When monoclinic ordered Sc0.125Al0.875N (Cm, #8) is calculated with r2SCAN meta-GGA, the C11 is 312 GPa, the C12 is 123 GPa, the C13 is 121 GPa, the C22 is 358 GPa, the C23 is 139 GPa and the C33 is 364 GPa.